Simulation summary

Compound; Case; Theory; Remark; Distance from the B atom to its nearest neighbour, Sc (charge -3) [Å]; Displacement of the B atom from the lattice site (charge -3) [Å]
C-type Sc2O3; O-site B (BO); DD-RSH-CAM; this charge state isn't settled; 2.12; 0.33